r2SCAN run on K2ReH9 in P-62m finished: electron effective mass = 3.90 m0
r2SCAN run on HfZn₂Ga₂ in Cmcm finished: unscreened Drude ħω_p = 5.27 eV, lowest of the three principal unscreened plasma energies = 3.43 eV, lowest plasmon excitation energy = 14.40 eV, solar absorptance of an opaque sample = 39 %, VLT (10 nm film) = 19 %, hyperbolic bandwidth = 0.00 eV
r2SCAN+rVV10 run on Tl2ZnBr3Cl in P21/m finished: density-of-states mass of conduction electrons = 0.96 m0, CB effective density of states at 300 K = 2.4e+19 cm⁻³, energy offset of the second conduction band from the first = 0.05 eV, mh* = 1.1 m0, hole density-of-states effective mass = 3.5 m0, effective density of states in the valence band at 300 K = 1.7e+20 cm⁻³
r2SCAN+U run on CuAuF6 in P21/c finished: mean Bader basin volume V_Bader of Cu = 8.6 Å³, mean Bader basin volume V_Bader of Au = 13.2 Å³, mean Bader basin volume V_Bader of F = 13.9 Å³
r2SCAN run on Mg3MoN4 in C2/m finished: K/G = 1.83, longitudinal sound velocity vL = 7.15 km s⁻¹, shear sound velocity = 4.02 km s⁻¹, Debye sound velocity vD = 4.48 km s⁻¹, Debye temperature θD = 579 K, minimum phonon thermal conductivity = 1.6 W/mK
r2SCAN run on TiPt6Sb in P4/mmm finished: ħω_p = 2.69 eV, root-mean-square Fermi velocity = 2.58 ×10⁵ m/s, λ × ρ0 = 19.4 ×10⁻¹⁶ Ω m², minimum plasma energy ħω_p = 2.56 eV, maximum Drude plasma frequency = 2.75 eV, resistivity × MFP along the best axis = 18.3 ×10⁻¹⁶ Ω m²
r2SCAN run on Ba6AuZn5 in Cmmm finished: ħω_p = 3.80 eV, root-mean-square Fermi velocity = 4.86 ×10⁵ m/s, λ × ρ0 = 17.7 ×10⁻¹⁶ Ω m², minimum plasma energy ħω_p = 3.66 eV, maximum Drude plasma frequency = 4.01 eV, resistivity × MFP along the best axis = 15.4 ×10⁻¹⁶ Ω m²
r2SCAN run on FeNi₅As in P4/mmm finished: ħω_p = 2.27 eV, root-mean-square Fermi velocity = 2.72 ×10⁵ m/s, λ × ρ0 = 29.5 ×10⁻¹⁶ Ω m², minimum plasma energy ħω_p = 2.21 eV, maximum Drude plasma frequency = 2.37 eV, resistivity × MFP along the best axis = 28.8 ×10⁻¹⁶ Ω m²
r2SCAN run on Y10Al3Bi3 in P-62m finished: logarithmic volume derivative of the magnetic moment = 7.54, incompressibility K = 60.5 GPa
r2SCAN run on Ba₂PdAu₃Al₄ in P-4m2 finished: real part of the dielectric constant at a wavelength of 633 nm = -10, dielectric loss factor ε″ at 633 nm wavelength = 15
r2SCAN+rVV10 run on In₃Se in R-3m finished: K0 = 43 GPa
r2SCAN run on Pt₃Zn₂Al in Cmmm finished: mean Bader basin volume V_Bader of Pt = 19.9 Å³, mean Bader basin volume V_Bader of Zn = 10.4 Å³, mean Bader basin volume V_Bader of Al = 4.7 Å³
r2SCAN+rVV10 run on FrAuBr₃ in I4/mmm finished: density-of-states mass of conduction electrons = 1.5 m0, CB effective density of states at 300 K = 4.8e+19 cm⁻³, energy offset of the second conduction band from the first = 2.50 eV, mh* = 0.20 m0, hole density-of-states effective mass = 0.80 m0, effective density of states in the valence band at 300 K = 1.8e+19 cm⁻³
r2SCAN run on Y₅ZnGa₂ in I4/mcm finished: modulus of rigidity (G) = 33.8 GPa, E = 85.0 GPa, Poisson's ratio = 0.26, crystal density = 5.17 g/cc, incompressibility K = 58.3 GPa, universal anisotropy index (5G_V/GR + KV/KR − 6) = 0.27
r2SCAN run on Zr3FeAu in Fmmm finished: electronic DOS at the Fermi energy = 0.89 per eV per atom
r2SCAN run on Mg₈Zn₂In in C2/m finished: zinc 3d density of states at the Fermi energy per eV per zinc atom = 0.005, indium 5s density of states at the Fermi energy per eV per indium atom = 0.074, indium 5p density of states at the Fermi energy per eV per indium atom = 0.54
r2SCAN run on Ba3Pd9Sn2 in Immm finished: electric field gradient (EFG) Vzz at tin nuclei = 12.6 ×10²¹ V/m², EFG asymmetry parameter η at the Sn site = 0.68
HSE06 run on Na₂HgGeBr₆ in R3 finished: calculated band gap = 2.97 eV
r2SCAN run on Mo₄N₃ in Imm2 finished: elastic stiffness C44 = 173 GPa, elastic stiffness C55 = 173 GPa, elastic stiffness C66 = 175 GPa
r2SCAN run on LaAg₂BiS₄ in P2/m finished: elastic stiffness C11 = 65.8 GPa, elastic stiffness C12 = 51.8 GPa, elastic stiffness C13 = 48.2 GPa, elastic stiffness C22 = 116 GPa, elastic stiffness C23 = 53.9 GPa, elastic stiffness C33 = 106 GPa
r2SCAN shifted to the HSE06 gap run on Na₃Sr₂RuO₆ in C2/m finished: refractive index at 589 nm for light polarized nearly perpendicular to the ab plane = 2.04, refractive index at 589 nm for light polarized at 8° to a = 2.09, refractive index nb at 589 nm = 2.10
r2SCAN+rVV10 run on ordered Cs₀.₅Rb₀.₅AgBr₂ in P4/mmm finished: nearest-neighbour Ag–Br distance = 2.78 Å, nearest-neighbour Rb–Br distance = 3.41 Å, nearest-neighbour Cs–Br distance = 3.65 Å
r2SCAN+rVV10 run on PaSbS4 in C2/m finished: Pa 6d electron count per atom (filled states) = 2.7, Pa 5f electron count per atom (filled states) = 1.6, VBM-referenced center of mass of the occupied Pa 5f partial DOS = -1.62 eV, Sb 5s electron count per atom (filled states) = 1.9, VBM-referenced center of mass of the occupied Sb 5s partial DOS = -7.63 eV, Sb 5p electron count per atom (filled states) = 2.2
r2SCAN+rVV10 run on Rb₃DyHo₂S₆ in C2/m (remark: 4f levels left out) finished: calculated band gap = 2.60 eV